Simulation summary

Calculations on aqueous [VOF5]³⁻ (octahedral, doublet) with ωB97M-V/SMD//B3LYP-D4 with no outer waters yield a minimum vanadium–fluorine Wiberg bond index of 0.30, a maximum V–F bond order (Wiberg) of 0.41 and a V–oxo Wiberg bond index of 1.79.